{"formula": "InS", "sg": "F-43m", "xc": "SCAN", "remark": "doubtful: it includes the strain energy of another functional's geometry", "energy relative to the Pnnm structure [meV/atom]": 383.4}
{"formula": "InSe", "sg": "Pnma", "xc": "WC", "remark": "doubtful: it includes the strain energy of another functional's geometry", "energy relative to the Pnnm structure [meV/atom]": 102.1}
{"formula": "fluorite-type SrCl2", "sg": "Fm-3m", "case": "started as Pbcn", "xc": "MS2", "energy relative to the Pnnm structure [meV/atom]": -48.62}
{"formula": "pyrite-type CuS2", "case": "started as Pa-3", "xc": "SevenNet-l3i5 (machine-learned potential)", "remark": "doubtful: it includes the strain energy of another functional's geometry", "energy relative to the Pnnm structure [meV/atom]": -5.29}